Calculations on Ba3CrN3 in P63/m with r2SCAN (remark: metallic, and in good metals electrons carry most of the heat) yield a Pugh's ratio B/G of 1.64, a longitudinal acoustic velocity of 3.48 km s⁻¹, a transverse speed of sound of 2.02 km s⁻¹, an average speed of sound of 2.24 km s⁻¹, a T_D of 233 K and a minimum lattice thermal conductivity of 0.51 W m-1 K-1.
With r2SCAN, we obtain for CaFe2As2 in I4/mmm a Pugh's ratio B/G of 2.64, a longitudinal acoustic velocity of 4.16 km s⁻¹, a transverse speed of sound of 2.08 km s⁻¹, an average speed of sound of 2.34 km s⁻¹, a T_D of 263 K and a minimum lattice thermal conductivity of 0.66 W m-1 K-1. Experimentally, it has a Debye temperature of 267 K (single crystal, calorimetric, relaxation calorimetry).
With r2SCAN, we obtain for La3PtIn11 in P4/mmm (remark: metallic, and in good metals electrons carry most of the heat) a Pugh's ratio B/G of 1.86, a longitudinal acoustic velocity of 3.64 km s⁻¹, a transverse speed of sound of 2.04 km s⁻¹, an average speed of sound of 2.27 km s⁻¹, a T_D of 228 K and a minimum lattice thermal conductivity of 0.49 W m-1 K-1.
Calculations on BiBO3 in P21/c with r2SCAN yield a Pugh's ratio B/G of 1.88, a longitudinal acoustic velocity of 3.97 km s⁻¹, a transverse speed of sound of 2.22 km s⁻¹, an average speed of sound of 2.47 km s⁻¹, a T_D of 311 K and a minimum lattice thermal conductivity of 0.84 W m-1 K-1.
With r2SCAN, we obtain for orthorhombic Sc3Pt5 in Cmmm (remark: metallic, and in good metals electrons carry most of the heat) a Pugh's ratio B/G of 3.94, a longitudinal acoustic velocity of 4.08 km s⁻¹, a transverse speed of sound of 1.78 km s⁻¹, an average speed of sound of 2.01 km s⁻¹, a T_D of 234 K and a minimum lattice thermal conductivity of 0.65 W m-1 K-1.
With r2SCAN+rVV10, we obtain for trigonal Bi4As2S3 in P-3m1 a Pugh's ratio B/G of 1.55, a longitudinal acoustic velocity of 3.28 km s⁻¹, a transverse speed of sound of 1.93 km s⁻¹, an average speed of sound of 2.14 km s⁻¹, a T_D of 214 K and a minimum lattice thermal conductivity of 0.45 W m-1 K-1.
With r2SCAN, we obtain for orthorhombic Ti3RhPd2 in Pmmm (remark: metallic, and in good metals electrons carry most of the heat) a Pugh's ratio B/G of 3.01, a longitudinal acoustic velocity of 5.49 km s⁻¹, a transverse speed of sound of 2.64 km s⁻¹, an average speed of sound of 2.96 km s⁻¹, a T_D of 356 K and a minimum lattice thermal conductivity of 0.98 W m-1 K-1.
Calculations on tetragonal Mg5Pt4Sn in P4/mmm with r2SCAN (remark: metallic, and in good metals electrons carry most of the heat) yield a Pugh's ratio B/G of 3.19, a longitudinal acoustic velocity of 3.75 km s⁻¹, a transverse speed of sound of 1.76 km s⁻¹, an average speed of sound of 1.98 km s⁻¹, a T_D of 230 K and a minimum lattice thermal conductivity of 0.61 W m-1 K-1.
Calculations on tetragonal Sc4Sb2O in I4/mmm with r2SCAN (remark: metallic, and in good metals electrons carry most of the heat) yield a Pugh's ratio B/G of 2.10, a longitudinal acoustic velocity of 5.33 km s⁻¹, a transverse speed of sound of 2.87 km s⁻¹, an average speed of sound of 3.21 km s⁻¹, a T_D of 352 K and a minimum lattice thermal conductivity of 0.84 W m-1 K-1.
With r2SCAN, we obtain for tetragonal TiFeZn in I4mm (remark: metallic, and in good metals electrons carry most of the heat) a Pugh's ratio B/G of 3.82, a longitudinal acoustic velocity of 4.82 km s⁻¹, a transverse speed of sound of 2.12 km s⁻¹, an average speed of sound of 2.40 km s⁻¹, a T_D of 296 K and a minimum lattice thermal conductivity of 0.87 W m-1 K-1.
With r2SCAN, we obtain for orthorhombic Au3Al in Immm (remark: metallic, and in good metals electrons carry most of the heat) a Pugh's ratio B/G of 4.84, a longitudinal acoustic velocity of 3.36 km s⁻¹, a transverse speed of sound of 1.35 km s⁻¹, an average speed of sound of 1.53 km s⁻¹, a T_D of 178 K and a minimum lattice thermal conductivity of 0.51 W m-1 K-1.
With r2SCAN, we obtain for rhombohedral YZr3Co8 in R3m (remark: metallic, and in good metals electrons carry most of the heat) a Pugh's ratio B/G of 2.21, a longitudinal acoustic velocity of 5.47 km s⁻¹, a transverse speed of sound of 2.90 km s⁻¹, an average speed of sound of 3.25 km s⁻¹, a T_D of 398 K and a minimum lattice thermal conductivity of 1.1 W m-1 K-1.
Calculations on tetragonal MgHf2In in P4/mmm with r2SCAN (remark: metallic, and in good metals electrons carry most of the heat) yield a Pugh's ratio B/G of 1.90, a longitudinal acoustic velocity of 4.01 km s⁻¹, a transverse speed of sound of 2.23 km s⁻¹, an average speed of sound of 2.49 km s⁻¹, a T_D of 267 K and a minimum lattice thermal conductivity of 0.62 W m-1 K-1.
Calculations on KNbO(P2O7) in P21/c with r2SCAN yield a Pugh's ratio B/G of 1.69, a longitudinal acoustic velocity of 4.44 km s⁻¹, a transverse speed of sound of 2.56 km s⁻¹, an average speed of sound of 2.84 km s⁻¹, a T_D of 343 K and a minimum lattice thermal conductivity of 0.87 W m-1 K-1.
With r2SCAN, we obtain for tetragonal La2Pd3AgGa4 in P-4m2 (remark: metallic, and in good metals electrons carry most of the heat) a Pugh's ratio B/G of 5.43, a longitudinal acoustic velocity of 3.94 km s⁻¹, a transverse speed of sound of 1.51 km s⁻¹, an average speed of sound of 1.72 km s⁻¹, a T_D of 188 K and a minimum lattice thermal conductivity of 0.53 W m-1 K-1.
With r2SCAN, we obtain for double perovskite neodymium magnesium titanate a Pugh's ratio B/G of 1.80, a longitudinal acoustic velocity of 6.75 km s⁻¹, a transverse speed of sound of 3.81 km s⁻¹, an average speed of sound of 4.24 km s⁻¹, a T_D of 553 K and a minimum lattice thermal conductivity of 1.5 W m-1 K-1.
With r2SCAN, we obtain for Mg3Sc4S8 in C2/m (remark: metallic, and in good metals electrons carry most of the heat) a Pugh's ratio B/G of 1.47, a longitudinal acoustic velocity of 7.15 km s⁻¹, a transverse speed of sound of 4.27 km s⁻¹, an average speed of sound of 4.72 km s⁻¹, a T_D of 529 K and a minimum lattice thermal conductivity of 1.2 W m-1 K-1.
With r2SCAN, we obtain for RhNbO4 in I41md a Pugh's ratio B/G of 2.70, a longitudinal acoustic velocity of 7.48 km s⁻¹, a transverse speed of sound of 3.72 km s⁻¹, an average speed of sound of 4.18 km s⁻¹, a T_D of 556 K and a minimum lattice thermal conductivity of 1.7 W m-1 K-1.
Calculations on cubic Ba2NdIrO6 in Fm-3m with r2SCAN yield a Pugh's ratio B/G of 2.34, a longitudinal acoustic velocity of 5.48 km s⁻¹, a transverse speed of sound of 2.86 km s⁻¹, an average speed of sound of 3.20 km s⁻¹, a T_D of 383 K and a minimum lattice thermal conductivity of 1.0 W m-1 K-1.
Calculations on NiPt4Ag in P4/mmm with r2SCAN (remark: metallic, and in good metals electrons carry most of the heat) yield a Pugh's ratio B/G of 2.88, a longitudinal acoustic velocity of 4.26 km s⁻¹, a transverse speed of sound of 2.07 km s⁻¹, an average speed of sound of 2.33 km s⁻¹, a T_D of 282 K and a minimum lattice thermal conductivity of 0.77 W m-1 K-1.
With r2SCAN, we obtain for Y3Pt4In4 in Immm (remark: metallic, and in good metals electrons carry most of the heat) a Pugh's ratio B/G of 3.73, a longitudinal acoustic velocity of 3.80 km s⁻¹, a transverse speed of sound of 1.69 km s⁻¹, an average speed of sound of 1.91 km s⁻¹, a T_D of 203 K and a minimum lattice thermal conductivity of 0.51 W m-1 K-1.
Calculations on tetragonal Ir2VAl in P4/mmm with r2SCAN (remark: metallic, and in good metals electrons carry most of the heat) yield a Pugh's ratio B/G of 1.80, a longitudinal acoustic velocity of 5.68 km s⁻¹, a transverse speed of sound of 3.21 km s⁻¹, an average speed of sound of 3.57 km s⁻¹, a T_D of 445 K and a minimum lattice thermal conductivity of 1.2 W m-1 K-1.
With r2SCAN, we obtain for hexagonal Zr3NiAu2Zn3 in P-62m (remark: metallic, and in good metals electrons carry most of the heat) a Pugh's ratio B/G of 3.50, a longitudinal acoustic velocity of 4.42 km s⁻¹, a transverse speed of sound of 2.01 km s⁻¹, an average speed of sound of 2.26 km s⁻¹, a T_D of 260 K and a minimum lattice thermal conductivity of 0.70 W m-1 K-1.
With r2SCAN, we obtain for cubic YSc3O6 in Ia-3 a Pugh's ratio B/G of 2.20, a longitudinal acoustic velocity of 8.18 km s⁻¹, a transverse speed of sound of 4.35 km s⁻¹, an average speed of sound of 4.86 km s⁻¹, a T_D of 621 K and a minimum lattice thermal conductivity of 1.7 W m-1 K-1.